Simulation summary

When interstitial Hf at the perfect screw dislocation in Si (space group Fd-3m) (Burgers vector 1/2⟨110⟩, line along ⟨110⟩, core structure: glide set, reconstructed with a double period, one defect per 15.4 Å of line) is calculated with r2SCAN, the d_min(Hf–X) in bulk, X = any neighboring atom, charge state +1 is 2.51 Å, the q_Löwdin(Hf), bulk, defect charge +1 is 0.06 e and the Hirshfeld μ(Hf), bulk site, charge state +1 is 0.80 μ_B.